First-principles data

Formula; Symmetry; System; Functional; Remark; Result
cubic intermetallic AgCuNiSn; F-43m, #216; -; PBE; -; "DOS within ~0.2 eV of EF 0.416 states/eV per atom; mean carrier speed at the Fermi energy 8.015 10⁵ m/s"
rhombohedral intermetallic Ru5Ir; R32, #155; -; AM05; -; DOS within ~0.2 eV of EF 0.839 states/eV per atom
monoclinic ZrGeSi; C2/c, #15; -; PBEsol; -; DOS within ~0.2 eV of EF 0.321 states/eV per atom
Pb2RuO4; I4/mmm; -; revPBE; -; DOS within ~0.2 eV of EF 0.538 states/eV per atom
tetragonal SiTi; I-4m2, #119; -; PBE; -; "DOS within ~0.2 eV of EF 0.407 states/eV per atom; mean carrier speed at the Fermi energy 3.839 10⁵ m/s"
monoclinic intermetallic Ag3In3Bi2; Pm, #6; -; SCAN; -; DOS within ~0.2 eV of EF 0.368 states/eV per atom
fluorite-type PtAl2; -; +2% biaxial (001) strain at constant perpendicular cell length; LDA; -; "DOS within ~0.2 eV of EF 0.404 states/eV per atom; mean carrier speed at the Fermi energy 9.739 10⁵ m/s"
orthorhombic cobalt lead hydride (CoPbH3); Cmcm, #63; -; LDA; -; DOS within ~0.2 eV of EF 0.463 states/eV per atom
rhombohedral intermetallic Cs2BiPb3; R-3m, #166; -; revPBE; doubtful; DOS within ~0.2 eV of EF 0.588 states/eV per atom
orthorhombic intermetallic Bi3Cu3Sn2; Pmm2, #25; -; MS2; -; DOS within ~0.2 eV of EF 0.397 states/eV per atom
SrInTiO4; I4mm; at 5 GPa; r2SCAN; -; DOS within ~0.2 eV of EF 0.266 states/eV per atom
orthorhombic intermetallic Cu6GaPb; Pmm2, #25; -; PBEsol; -; DOS within ~0.2 eV of EF 0.293 states/eV per atom